Calculated properties

According to PET-MAD-S 1.6 (machine-learned potential), RuPd₃Ge₄ in Pm, #6 (+3% biaxial strain parallel to (001)) has an energy relative to the unstrained cell of 14.57 meV/atom and a mean in-plane stress, positive in tension of 4.674 GPa.

At the MACE-MPA-0 (machine-learned potential) level, AgCuO₂ in P2₁/c, #14 ([100]–[010] shear strain: +5.4%) shows an energy relative to the unstrained cell of 3.955 meV/atom and a shear stress of 1.896 GPa.

At the r²SCAN level, Sc₄Au₃Cu in P4/mmm, #123 (+0.75% biaxial strain parallel to (001)) (remark: doubtful) shows an energy relative to the unstrained cell of 0.956 meV/atom.

At the PET-OMat-S+D3(BJ) (machine-learned potential) level, 1T-PtS₂ ([11̄00]–[0001] shear strain: +3.38%) (remark: doubtful: it relaxed to a cell whose proportions differ from the given one's by over 8%) shows an energy relative to the unstrained cell of 2.466 meV/atom and a shear stress of 1.350 GPa.

According to vdW-DF2, 2H-MoTe₂ ([11̄00]–[0001] shear strain: +6.75%) has an energy relative to the unstrained cell of 1.957 meV/atom and a shear stress of 0.232 GPa.

At the GGA-PBEsol level, NbNi₂Al₈ in Immm, #71 (+1.5% biaxial strain parallel to (100)) shows an energy relative to the unstrained cell of 3.736 meV/atom and a mean in-plane stress, positive in tension of 2.717 GPa.

According to PET-OMat-S (machine-learned potential), YLu₂Sc₃Pd₆ in Immm, #71 (ε_[001] = +1%, uniaxial) has an energy relative to the unstrained cell of 0.509 meV/atom and a uniaxial stress, positive in tension of 0.828 GPa.

At the r²SCAN level, η-AuSn₄ in Ccce, #68 ([100]–[010] shear strain: +2.25%) (remark: doubtful) shows an energy relative to the unstrained cell of 0.497 meV/atom.